ordered W<sub>0.5</sub>Mo<sub>0.5</sub>O<sub>3</sub> (#146), temperature: 900, bands: hse06, carriers: electrons, doping: 19 / perturbation theory (r²SCAN) / electronic dielectric constant supplied to AMSET 5.3
In<sub>4</sub>S<sub>3</sub> (#58), temperature: 900, bands: hse06, carriers: holes, doping: 19 / perturbation theory (r²SCAN) / electronic dielectric constant supplied to AMSET 9.9
AlAgGeSe<sub>4</sub> (#82), temperature: 600, bands: hse06, carriers: holes, doping: 19 / perturbation theory (r²SCAN) / electronic dielectric constant supplied to AMSET 7.0
ordered CdSb<sub>0.5</sub>As<sub>0.5</sub> (#29), temperature: 600, bands: hse06, carriers: electrons, doping: 19 / perturbation theory (r²SCAN) / electronic dielectric constant supplied to AMSET 19.4